Computed values

crystal, space group, method, avg. Im ε_inter for λ from 800 to 2500 nm
monoclinic Ba2Pd2Ag, No. 15, DFT-r2SCAN, 23